DFT results

Calculations on vanadium at the boron position in cubic BN (charge +1, spin 1/2, about D2d symmetry, nucleus: B with 4 N at 1.55 to 1.57 Å, 4.44 Å from the atom with the most spin, mean of 8 alike) with HSE06 hybrid DFT (remark: in a test radical the isotropic part was over 25% off the all-electron value) yield an isotropic ¹¹B hyperfine coupling constant of 0.27 MHz and a ¹¹B anisotropic hyperfine constant b (A∥ = a + 2b) of 0.28 MHz.